compound; space group; system; theory; remark; result
TaIrCu2; I4/mmm; -; PET-MAD-S 1.6 (machine-learned potential); -; ΔH_f -0.2 eV/atom
Tl2CdPbBr6; R3, no. 146; -; DFT (PBEsol); -; static k value 16
SrGa2Al4; Cmmm; -; DFT (PBEsol); -; Debye temperature from elastic constants 257.1 K
Ba4SbTe2I; I4/mmm, no. 139; at the lattice parameters of Ba4SbTe2Br; MS1; -; computed energy gap 0.9 eV
SrB2PtO6; R-3, no. 148; +2% isotropic strain within the (11-20) plane; HSE06 hybrid DFT; -; computed E_g (direct) 4.105 eV
KCd2GaSe4; I-4, no. 82; -; r2SCAN meta-GGA; doubtful; static k value 10
MgAg2SnS4; I-42m, no. 121; -; TPSS; -; average electron effective mass 0.17 m_0
Sr3CaN4H2; P1, no. 1; -; r2SCAN meta-GGA; -; avg. distance from Ca to its 7 NNs 2.482 Å